First-principles data

Calculations on the band of the rock of CH3 bonded to Al (mixed with the motion of the slab's own bonds; 2 modes per cell) at the reacting site after the step O-SiMe3* + AlMe2(OiPr) → O-AlMe(OiPr)* + SiMe4 (earlier: SiMe3(NMe2) binds at O-H and loses NMe2 as HNMe2) on α-cristobalite SiO2(101) with 4.9 single silanols per nm² (1.6 nm² cell) with rev-vdW-DF2 (remark: such values missed their lab check in r2SCAN+rVV10; the product may have lower forms; less sure, as it couples to atoms that were held) yield a harmonic wavenumber (intensity-weighted mean) of 640 cm-1.